First-principles data

We ran r²SCAN on Co substituting for Ru at the Σ7 (321)[-111] symmetric tilt grain boundary in CsCl-type RuAl (1.0 solute atoms per nm²) (remark: not checked against measurements) and found that its segregation energy from the same sort of site in bulk RuAl (negative if bound) (most stable site) is -0.46 eV.